First-principles data

HSE06 with spin–orbit coupling run on Au₂AsP₂ (space group No. 12) finished: S_undoped(300 K) = -46 μV/K, S_undoped(600 K) = -30 μV/K, S_undoped(900 K) = -20 μV/K
HSE06 with spin–orbit coupling run on tungsten(IV) telluride (WTe₂) (space group No. 187) finished: Seebeck tensor component Saa at 600 K without doping = -21 μV/K, Seebeck tensor component Saa at 900 K without doping = -48 μV/K
r2SCAN with spin–orbit coupling run on CaAuAs (space group No. 194) (remark: The undoped crystal's own electrons and holes change the coefficient by 10 μV/K or more up to 10²⁰ per cm³ at 300 K, up to 10²⁰ at 600 K and up to 10²⁰ at 900 K, and the second set's often at heavier doping and lower temperature too. Those values hang on the overlap, and on giving electrons and holes the same relaxation time. r2SCAN can close a real gap) finished: Seebeck tensor component Saa at 300 K without doping = 30 μV/K, Seebeck tensor component Saa at 600 K without doping = 17 μV/K, Seebeck tensor component Saa at 900 K without doping = 5 μV/K, Sc (undoped, 300 K) = 14 μV/K, Sc (undoped, 600 K) = 26 μV/K, Sc (undoped, 900 K) = 14 μV/K
r2SCAN with spin–orbit coupling run on Cu₃VTeS₃ (space group No. 160) (remark: The undoped crystal's own electrons and holes change the coefficient by 10 μV/K or more up to 10¹⁸ per cm³ at 900 K, and the second set's often at heavier doping and lower temperature too. Those values hang on the gap, and on giving electrons and holes the same relaxation time. r2SCAN usually makes a gap too narrow. HSE06 gives these bands a gap of 1.56 eV) finished: Seebeck tensor component Saa at 600 K without doping = 487 μV/K, Seebeck tensor component Saa at 900 K without doping = 401 μV/K, Sc (undoped, 600 K) = 492 μV/K, Sc (undoped, 900 K) = 376 μV/K
r2SCAN with spin–orbit coupling run on copper germanium sulphide (Cu₂GeS₃) (space group No. 44) (remark: The undoped crystal's own electrons and holes change the coefficient by 10 μV/K or more up to 10²⁰ per cm³ at 300 K, up to 10²⁰ at 600 K and up to 10²¹ at 900 K, and the second set's often at heavier doping and lower temperature too. Those values, of which some even have their sign reversed, hang on the overlap, and on giving electrons and holes the same relaxation time. r2SCAN can close a real gap. HSE06 gives these bands a gap of 0.65 eV) finished: Sc (undoped, 300 K) = 12 μV/K, Sc (undoped, 600 K) = 18 μV/K, Sc (undoped, 900 K) = 39 μV/K
HSE06 with spin–orbit coupling run on BaNiO3-type barium titanium selenide finished: Seebeck tensor component Saa at 300 K without doping = 93 μV/K, Seebeck tensor component Saa at 600 K without doping = 122 μV/K, Seebeck tensor component Saa at 900 K without doping = 143 μV/K, Sc (undoped, 300 K) = -202 μV/K, Sc (undoped, 600 K) = -168 μV/K, Sc (undoped, 900 K) = -128 μV/K
r2SCAN with spin–orbit coupling run on As5Te7I (space group Cm) (remark: The undoped crystal's own electrons and holes change the coefficient by 10 μV/K or more up to 10¹⁹ per cm³ at 600 K and up to 10²⁰ at 900 K, and the second set's often at heavier doping and lower temperature too. Those values, of which some even have their sign reversed, hang on the gap, and on giving electrons and holes the same relaxation time. r2SCAN usually makes a gap too narrow. HSE06 gives these bands a gap of 0.57 eV) finished: Seebeck coefficient along the most conductive principal axis at 300 K without doping = -360 μV/K, Seebeck coefficient along the most conductive principal axis at 600 K without doping = -246 μV/K, Seebeck coefficient along the most conductive principal axis at 900 K without doping = -184 μV/K, S (undoped, second-best conducting axis, 300 K) = -315 μV/K, S (undoped, second-best conducting axis, 600 K) = -129 μV/K, S (undoped, second-best conducting axis, 900 K) = -75 μV/K
HSE06 with spin–orbit coupling run on CaCuSb (space group No. 194) finished: Seebeck tensor component Saa at 300 K without doping = 63 μV/K, Seebeck tensor component Saa at 600 K without doping = 26 μV/K, Seebeck tensor component Saa at 900 K without doping = 22 μV/K, Sc (undoped, 300 K) = -108 μV/K, Sc (undoped, 600 K) = -135 μV/K, Sc (undoped, 900 K) = -148 μV/K
HSE06 with spin–orbit coupling run on CdZn₂Te₃ (space group No. 9) finished: S_undoped(900 K) = -580 μV/K
HSE06 with spin–orbit coupling run on niobium(IV) bromide (NbBr₄) (space group No. 12) finished: Seebeck coefficient along the most conductive principal axis at 900 K without doping = -1035 μV/K, S (undoped, second-best conducting axis, 900 K) = -443 μV/K, Seebeck coefficient S of the undoped material at 900 K along the principal axis of lowest conductivity = -832 μV/K
HSE06 with spin–orbit coupling run on α-lanthanum disulphide (space group No. 14) finished: S_undoped(900 K) = -103 μV/K
r2SCAN with spin–orbit coupling run on WMo₃Se₄S₄ (space group No. 156) (remark: The undoped crystal's own electrons and holes change the coefficient by 10 μV/K or more up to 10¹⁸ per cm³ at 600 K and up to 10¹⁹ at 900 K, and the second set's often at heavier doping and lower temperature too. Those values hang on the gap, and on giving electrons and holes the same relaxation time. r2SCAN usually makes a gap too narrow. HSE06 gives these bands a gap of 0.90 eV) finished: S_undoped(300 K) = -240 μV/K, S_undoped(600 K) = -114 μV/K, S_undoped(900 K) = -67 μV/K
HSE06 with spin–orbit coupling run on Ba₂ZnAsN (space group No. 11) finished: Seebeck coefficient along the most conductive principal axis at 900 K without doping = 515 μV/K, S (undoped, second-best conducting axis, 900 K) = -401 μV/K, Seebeck coefficient S of the undoped material at 900 K along the principal axis of lowest conductivity = -396 μV/K
HSE06 with spin–orbit coupling run on Hf₂TiNi₂Pd₂As₄ (space group No. 6) finished: Seebeck coefficient along the most conductive principal axis at 300 K without doping = 3 μV/K, Seebeck coefficient along the most conductive principal axis at 600 K without doping = 16 μV/K, Seebeck coefficient along the most conductive principal axis at 900 K without doping = 24 μV/K, S (undoped, second-best conducting axis, 300 K) = -4 μV/K, S (undoped, second-best conducting axis, 600 K) = -25 μV/K, S (undoped, second-best conducting axis, 900 K) = -44 μV/K
HSE06 with spin–orbit coupling run on Ag₄Bi₃InS₈ (space group No. 166) finished: S_undoped(300 K) = 24 μV/K, S_undoped(600 K) = 23 μV/K, S_undoped(900 K) = 24 μV/K
r2SCAN with spin–orbit coupling run on platinum(IV) fluoride (PtF₄) (space group No. 43) (remark: The undoped crystal's own electrons and holes change the coefficient by 10 μV/K or more up to 10¹⁸ per cm³ at 900 K, and the second set's often at heavier doping and lower temperature too. Those values hang on the gap, and on giving electrons and holes the same relaxation time. r2SCAN usually makes a gap too narrow. HSE06 gives these bands a gap of 3.33 eV; The holes are so heavy that they may hop rather than move in bands, which the calculation assumes) finished: Seebeck tensor component Saa at 900 K without doping = -465 μV/K, intrinsic b-axis thermopower at 900 K = -391 μV/K, Sc (undoped, 900 K) = -593 μV/K
HSE06 with spin–orbit coupling run on NiPt2Se6 (space group C2/m) finished: S_undoped(300 K) = -147 μV/K, S_undoped(600 K) = -115 μV/K, S_undoped(900 K) = -89 μV/K
r2SCAN with spin–orbit coupling run on Tl₃SbS₃ (space group No. 160) (remark: The undoped crystal's own electrons and holes change the coefficient by 10 μV/K or more up to 10¹⁸ per cm³ at 900 K, and the second set's often at heavier doping and lower temperature too. Those values hang on the gap, and on giving electrons and holes the same relaxation time. r2SCAN usually makes a gap too narrow. HSE06 gives these bands a gap of 1.58 eV) finished: Seebeck tensor component Saa at 900 K without doping = -336 μV/K, Sc (undoped, 900 K) = -387 μV/K
r2SCAN with spin–orbit coupling run on ZrOsSi (space group No. 62) (remark: The undoped crystal's own electrons and holes change the coefficient by 10 μV/K or more up to 10²⁰ per cm³ at 300 K, up to 10²¹ at 600 K and up to 10²¹ at 900 K, and the second set's often at heavier doping and lower temperature too. Those values, of which some even have their sign reversed, hang on the overlap, and on giving electrons and holes the same relaxation time. HSE06 gives these bands a gap of 0.02 eV) finished: Seebeck tensor component Saa at 300 K without doping = -48 μV/K, Seebeck tensor component Saa at 600 K without doping = -80 μV/K, Seebeck tensor component Saa at 900 K without doping = -100 μV/K, intrinsic b-axis thermopower at 300 K = 4 μV/K, intrinsic b-axis thermopower at 600 K = 36 μV/K, intrinsic b-axis thermopower at 900 K = 47 μV/K
r2SCAN with spin–orbit coupling run on Nb2Be17 (space group R-3m) (remark: The undoped crystal's own electrons and holes change the coefficient by 10 μV/K or more up to 10²¹ per cm³ at 300 K, up to 10²¹ at 600 K and up to 10²¹ at 900 K, and the second set's often at heavier doping and lower temperature too. Those values hang on the overlap, and on giving electrons and holes the same relaxation time) finished: S_undoped(300 K) = 4 μV/K, S_undoped(600 K) = 8 μV/K, S_undoped(900 K) = 11 μV/K
HSE06 with spin–orbit coupling run on AgIrS₂ (space group No. 11) finished: Seebeck coefficient along the most conductive principal axis at 900 K without doping = -357 μV/K, S (undoped, second-best conducting axis, 900 K) = -552 μV/K, Seebeck coefficient S of the undoped material at 900 K along the principal axis of lowest conductivity = -492 μV/K
r2SCAN with spin–orbit coupling run on Au2HfTe3 (space group C2/m) (remark: The undoped crystal's own electrons and holes change the coefficient by 10 μV/K or more up to 10¹⁹ per cm³ at 600 K and up to 10²⁰ at 900 K, and the second set's often at heavier doping and lower temperature too. Those values, of which some even have their sign reversed, hang on the gap, and on giving electrons and holes the same relaxation time. r2SCAN usually makes a gap too narrow. HSE06 gives these bands a gap of 0.71 eV) finished: Seebeck coefficient along the most conductive principal axis at 300 K without doping = 103 μV/K, Seebeck coefficient along the most conductive principal axis at 600 K without doping = -17 μV/K, Seebeck coefficient along the most conductive principal axis at 900 K without doping = -16 μV/K, S (undoped, second-best conducting axis, 300 K) = -161 μV/K, S (undoped, second-best conducting axis, 600 K) = -92 μV/K, S (undoped, second-best conducting axis, 900 K) = -98 μV/K
r2SCAN with spin–orbit coupling run on Nb3S5 (space group P1) (remark: The undoped crystal's own electrons and holes change the coefficient by 10 μV/K or more up to 10²⁰ per cm³ at 300 K, up to 10²⁰ at 600 K and up to 10²⁰ at 900 K, and the second set's often at heavier doping and lower temperature too. Those values hang on the overlap, and on giving electrons and holes the same relaxation time. r2SCAN can close a real gap. HSE06 gives these bands no gap) finished: Seebeck coefficient along the most conductive principal axis at 300 K without doping = 45 μV/K, Seebeck coefficient along the most conductive principal axis at 600 K without doping = 64 μV/K, Seebeck coefficient along the most conductive principal axis at 900 K without doping = 80 μV/K, S (undoped, second-best conducting axis, 300 K) = 35 μV/K, S (undoped, second-best conducting axis, 600 K) = 78 μV/K, S (undoped, second-best conducting axis, 900 K) = 84 μV/K
r2SCAN with spin–orbit coupling run on SrSb₂ (space group No. 11) (remark: The undoped crystal's own electrons and holes change the coefficient by 10 μV/K or more up to 10¹⁹ per cm³ at 300 K, up to 10²⁰ at 600 K and up to 10²⁰ at 900 K, and the second set's often at heavier doping and lower temperature too. Those values, of which some even have their sign reversed, hang on the gap, and on giving electrons and holes the same relaxation time. r2SCAN usually makes a gap too narrow. HSE06 gives these bands a gap of 0.07 eV) finished: Seebeck coefficient S of the undoped material at 300 K along the principal axis of lowest conductivity = -102 μV/K, Seebeck coefficient S of the undoped material at 600 K along the principal axis of lowest conductivity = -44 μV/K, Seebeck coefficient S of the undoped material at 900 K along the principal axis of lowest conductivity = -24 μV/K